Calculated properties

Task: estimate the DFT (r2SCAN) result for Ti$_{\mathrm{Al}}^{×}$ in TiMn$_{2}$Al [Fm$\bar{3}$m] (32-atom cell, from the pure elements) (remark: doubtful).
Answer: defect formation energy 0.84 eV

Q: What does r2SCAN+rVV10 give for Mg$_{\mathrm{Fe}}^{×}$ in Mg$_{2}$FeGa$_{3}$ [P6$_{3}$/mmc] (36-atom cell, from the pure elements)?
A: The defect formation energy is 0.40 eV.

Q: What does r2SCAN+rVV10 give for V$_{\mathrm{Cl}}^{×}$ (next to 1 Mn) in Cs$_{2}$CuMnCl$_{6}$ [I4/mmm] (30-atom cell, from the pure elements) (remark: doubtful)?
A: The defect formation energy is 1.84 eV.

Q: What does r2SCAN-L give for Sb$_{\mathrm{i}}^{×}$ in HfMoSb$_{4}$ [Cm] (48-atom cell, from the pure elements) (remark: doubtful: it includes the strain energy of another functional's geometry)?
A: The defect formation energy is 4.17 eV.